At the G₀W₀@r²SCAN + r²SCAN relaxation energies level, an Ag substitutional on Al in GaAl7N8 [Cm] (chemically ordered alloy, 2a site, 4 N neighbors, mean bond length 1.90 Å) (remark: less sure for a partly filled d or f shell; the host's gap may be too narrow; not converged with the cell's size; not checked against measurements) shows a trap level Et − Ev (−1/−2) of 2.77 eV.
According to HSE06 on r²SCAN geometries, an O atom (bonded to 2 In and 1 Zn; 3.06 Å from the defect) at an O vacancy holding two H (charge +2; as one H on metal and a hydroxyl; the missing O was bonded to 3 In and 1 Zn; nearest metals Zn at 1.9 Å, In at 2.1 Å, In at 2.2 Å, Ga at 3.7 Å and In at 3.8 Å) in amorphous indium gallium zinc oxide with an atomic ratio of In:Ga:Zn = 2:1:2 (remark: such values missed their lab check; a learned potential made the glass) has a ¹⁷O C_Q of 4.19 MHz.
According to r2SCAN meta-GGA, Br at a vacancy trap on the Si sublattice of trimolybdenum silicide (Mo3Si) [Pm-3n] (nearest neighbors of Br: 12 Mo) has a Br vibrational energy ħω (lowest of three modes, frozen host lattice) of 13 meV, an energy quantum of the second-highest of the three localised bromine vibrations with the host held fixed of 13 meV and a highest vibrational mode energy ħω of Br (host atoms fixed) of 13 meV.
At the HSE06 hybrid DFT level, a Ga vacancy near the interface of SiO2 on GaN(1-100) (1.5 Å into the GaN from interface 2, at a site bonded to 4 N) (remark: one site in one model; a metastable level; the defect moves or rebonds away from this site; this method missed its lab check) shows a vertical trap level above EV of GaN, charge state +3 → +2 of 1.71 eV, an E_rel (q: +3 → +2, after the vertical transition) of 0.89 eV, a vertical trap level above EV of GaN, charge state +2 → +3 of -0.07 eV, an E_rel (q: +2 → +3, after the vertical transition) of 0.88 eV and a configuration-coordinate difference ΔQ between the +3 and +2 charge states of 4.3 amu^½ Å.
At the r2SCAN meta-GGA level, the C interstitial in monoclinic zirconium dioxide (net magnetization 0 μB (q = +4), 1 μB (q = +3), metastable geometry for q = +3) (remark: one charge is never the lowest (negative U); this method missed its lab check) shows a trap level Et − Ev (+4/+3) of 2.31 eV and a trap depth Ec − Et (+4/+3) of 1.84 eV.
According to r2SCAN meta-GGA, a Na substitutional on Bi in Aurivillius-phase strontium bismuth tantalate [Cmc2_1] (remark: this charge state isn't settled) has a local magnetic moment on the Na atom in charge state +3, within its PAW sphere of 0.00 Bohr magnetons and a local magnetic moment on the Na atom in charge state +1, within its PAW sphere of 0.00 Bohr magnetons.
At the r²SCAN+rVV10 level, the band of the Ru-F stretch of F bonded to Mo and Ru (mixed with the antisymmetric Mo-F stretch of F bonded to Mo and Ru; 3 modes per cell) at the reacting site after the step MoF6 → MoF5* + F* on clean Ru(0001) (lateral cell size 1.0 nm²) (remark: such values missed their lab check in r2SCAN+rVV10; the product may have lower forms) shows an intensity-weighted centroid of the harmonic frequencies of 346 cm⁻¹.
According to DD-r²SCAN, a Ti substitutional on Ga paired with an O vacancy defect in β-gallium(III) oxide [C2/m] (CN(Ga site) = 6 O at 2.00 Å on average, CN(O site) = 3 Ga at 1.87 Å on average, total moment 1 μ_B in the +2 charge state and 0 μ_B in the +1 charge state, using the metastable structure of the +2 charge state) (remark: one charge is never the lowest (negative U); the pair isn't bound at some charges; such values missed their lab check) has a vertical emission energy for radiative capture of an electron by the defect in charge state +2 of 1.60 eV and a vertical photoionization energy for electron emission from charge state +1 of 4.48 eV.